DFT results

Within HSE06 on r2SCAN geometries, crystalline GaAs (F-43m) containing 6.25 Si_As impurities per hundred As sites (1.4×10²¹ cm⁻³) (neutral dopants arranged periodically, fixed undoped r2SCAN cell, without spin-orbit interaction) (remark: this method missed its lab check) is found to have a Burstein–Moss shift ΔEBM (undoped host, rigid bands, same hole concentration) of 0.652 eV, a m_opt (pristine host, rigid-band model, equal hole density) of 0.428 m_e and an unscreened plasma energy of the undoped host in the rigid-band approximation at the same hole concentration of 2.10 eV. Within TASK on r2SCAN geometries, 1.85 at.% In-substituted Ge (Fd-3m, impurity density 8.1×10²⁰ cm⁻³) (neutral dopants in a periodic supercell, undoped r2SCAN lattice parameters, without SOC, CBM taken at L) (remark: the same calculation in HSE06 missed its lab check) is found to have an optical band gap widening (undoped host, same hole concentration, jellium background) of 0.745 eV, a m*_opt (undoped host + jellium, same hole concentration) of 0.275 m_e and an unscreened plasma energy Ep of the host crystal with the same hole density compensated by jellium instead of dopant ions of 2.02 eV. Within LAK on r2SCAN geometries, β-Ga2O3 (C2/m) with Ge on 1.67% of the Ga sites (6.3×10²⁰ cm⁻³) (periodic array of neutral dopants, site beside 4 O, at the undoped r2SCAN lattice, site symmetry m, no spin-orbit coupling) (remark: the same calculation in HSE06 missed its lab check; another form is close in energy, and other methods may prefer it) is found to have a Burstein–Moss shift of the undoped host at the same electron concentration in the rigid-band approximation of 0.828 eV, a m*_opt (undoped host, rigid bands, same electron concentration) of 0.393 m_e and a bare plasma energy for the same number of electrons in the rigid bands of the undoped host of 1.49 eV. crystalline InAs (F-43m) containing 6.25 Cd_In impurities per hundred In sites (1.1×10²¹ cm⁻³) (ordered neutral dopants, r2SCAN+rVV10 lattice parameters of the pristine host, spin-orbit coupling neglected) was studied in r²SCAN (remark: the same calculation in HSE06 missed its lab check), where its Burstein–Moss shift ΔEBM (undoped host, rigid bands, same hole concentration) equals 0.555 eV, its m_opt (pristine host, rigid-band model, equal hole density) equals 0.499 m_e and its unscreened plasma energy of the undoped host in the rigid-band approximation at the same hole concentration equals 1.75 eV. Within r²SCAN, crystalline GaAs (F-43m) containing 6.25 Mg_Ga impurities per hundred Ga sites (1.4×10²¹ cm⁻³) (neutral dopants arranged periodically, fixed undoped r2SCAN cell, without spin-orbit interaction) (remark: the same calculation in HSE06 missed its lab check) is found to have a Burstein–Moss shift ΔEBM (undoped host, rigid bands, same hole concentration) of 0.641 eV, a m_opt (pristine host, rigid-band model, equal hole density) of 0.435 m_e and an unscreened plasma energy of the undoped host in the rigid-band approximation at the same hole concentration of 2.09 eV. silicon-doped InP (F-43m) with a dopant concentration of 7.3×10²⁰ atoms/cm³ (3.7% of the phosphorus replaced) (ordered neutral dopants, r2SCAN+rVV10 lattice parameters of the pristine host, spin-orbit coupling neglected) was studied in r²SCAN (remark: the same calculation in HSE06 missed its lab check), where its optical band gap widening equals 0.244 eV, its hole optical effective mass equals 0.525 m_e and its unscreened plasma frequency equals 1.38 eV. ZnO (P63mc) with Al on 1.39% of the Zn sites (5.9×10²⁰ cm⁻³) (periodic array of neutral dopants, at the undoped r2SCAN lattice, no spin-orbit coupling) was studied in TASK on r2SCAN geometries (remark: the same calculation in HSE06 missed its lab check), where its Burstein–Moss shift of the undoped host at the same electron concentration in the rigid-band approximation equals 0.882 eV, its m*_opt (undoped host, rigid bands, same electron concentration) equals 0.398 m_e and its bare plasma energy for the same number of electrons in the rigid bands of the undoped host equals 1.43 eV. InP (F-43m) with Si on 3.12% of the In sites (6.1×10²⁰ cm⁻³) (periodic array of neutral dopants, at the undoped r2SCAN+rVV10 lattice, no spin-orbit coupling) was studied in r²SCAN (remark: the same calculation in HSE06 missed its lab check; the sampled k-points may miss some valleys), where its optical band gap widening (undoped host, same electron concentration, jellium background) equals 0.985 eV, its electron effective mass from the plasma frequency (undoped host in jellium, same n) equals 0.270 m_e and its unscreened Drude plasma energy with the dopants replaced by jellium at the same free-electron density equals 1.77 eV. InGaZnO4 (R3m) with Ti on 25% of the Zn sites (3.1×10²¹ cm⁻³) (crystal with Ga and Zn in separate layers, periodic array of neutral dopants, at the undoped r2SCAN lattice, no spin-orbit coupling) was studied in HSE06 on r2SCAN geometries (remark: this method missed its lab check; dopant states pin the Fermi level, so the carrier count is an estimate), where its Burstein–Moss shift of the undoped host at the same electron concentration in the rigid-band approximation equals 1.882 eV, its m*_opt (undoped host, rigid bands, same electron concentration) equals 0.616 m_e and its bare plasma energy for the same number of electrons in the rigid bands of the undoped host equals 2.44 eV. Within LAK on r2SCAN geometries, sulfur-doped GaAs (F-43m) with a dopant concentration of 3.4×10²⁰ atoms/cm³ (1.56% of the arsenic replaced) (neutral dopants arranged periodically, fixed undoped r2SCAN cell, without spin-orbit interaction) (remark: the same calculation in HSE06 missed its lab check) is found to have a Burstein–Moss shift of the undoped host at the same electron concentration in the rigid-band approximation of 0.524 eV, a m*_opt (undoped host, rigid bands, same electron concentration) of 0.191 m_e and a bare plasma energy for the same number of electrons in the rigid bands of the undoped host of 1.58 eV. the P6₃mc phase of GaN with 2.08% of its gallium atoms replaced by tin (9.2×10²⁰ cm⁻³) (neutral dopants arranged periodically, fixed undoped r2SCAN cell, without spin-orbit interaction) was studied in HSE06 on r2SCAN geometries (remark: this method missed its lab check), where its Burstein–Moss shift of the undoped host at the same electron concentration in the rigid-band approximation equals 1.324 eV, its m*_opt (undoped host, rigid bands, same electron concentration) equals 0.406 m_e and its bare plasma energy for the same number of electrons in the rigid bands of the undoped host equals 1.76 eV. silicon-doped GaAs (F-43m) with a dopant concentration of 6.9×10²⁰ atoms/cm³ (3.12% of the gallium replaced) (neutral dopants arranged periodically, fixed undoped r2SCAN cell, without spin-orbit interaction) was studied in r²SCAN (remark: the same calculation in HSE06 missed its lab check), where its Burstein–Moss shift of the undoped host at the same electron concentration in the rigid-band approximation equals 0.798 eV, its m*_opt (undoped host, rigid bands, same electron concentration) equals 0.198 m_e and its bare plasma energy for the same number of electrons in the rigid bands of the undoped host equals 2.19 eV.